[the study of a defect (r2SCAN+rVV10, against HSE06's band edges)] TbAs3Se6 (P2_1/m, monoclinic), interstitial hydrogen: E_f(H_i⁺, E_F = E_VBM) = 0.81 eV, defect formation energy at mid-gap under the most favorable growth conditions = 1.27 eV
[r2SCAN, against HSE06's band edges] InS (I4/mmm, tetragonal), interstitial hydrogen: E_f(H_i⁺, E_F = E_VBM) = 0.99 eV
[r2SCAN+rVV10, against HSE06's band edges] MgHg2S3 (Imm2, orthorhombic), interstitial hydrogen: E_f(H_i⁺, E_F = E_VBM) = -0.04 eV
[r2SCAN, against HSE06's band edges] ordered Mg2.5Zn0.5N2 (Pmmn, orthorhombic), interstitial hydrogen: E_f(H_i⁺, E_F = E_VBM) = -1.00 eV
[r2SCAN+rVV10, against HSE06's band edges] Bi2Se3 (C2/m, monoclinic), interstitial hydrogen: E_f(H_i⁺, E_F = E_VBM) = 0.14 eV
[r2SCAN+rVV10, against HSE06's band edges] Bi3O2Se3 (I4/mmm), interstitial H: E_f(H_i⁺, E_F = E_VBM) = 0.35 eV
[r2SCAN, against HSE06's band edges] AgCuHgSiSe4 (I-4, tetragonal), interstitial hydrogen: E_f(H_i⁺, E_F = E_VBM) = 0.80 eV
[r2SCAN+rVV10, against HSE06's band edges] AgIn2AsS2 (I-4m2, tetragonal), interstitial hydrogen: E_f(H_i⁺, E_F = E_VBM) = 0.52 eV
[the study of a defect (r2SCAN+rVV10, against HSE06's band edges)] MgSc2S4 (Fd-3m, cubic), interstitial hydrogen: E_f(H_i⁺, E_F = E_VBM) = 0.07 eV, defect formation energy at mid-gap under the most favorable growth conditions = 1.38 eV
[r2SCAN, against HSE06's band edges] Cd2OTe (I-42d), interstitial H: E_f(H_i⁺, E_F = E_VBM) = -0.23 eV
[r2SCAN+rVV10, against HSE06's band edges] In4As3P (P-43m), interstitial H: E_f(H_i⁺, E_F = E_VBM) = 0.98 eV
[r2SCAN+rVV10, against HSE06's band edges] Ag2CdSnSe3S (Cm), interstitial H: E_f(H_i⁺, E_F = E_VBM) = 0.62 eV
[r2SCAN, against HSE06's band edges] Hg3CdSe4 (Pmn21), interstitial H: E_f(H_i⁺, E_F = E_VBM) = 0.54 eV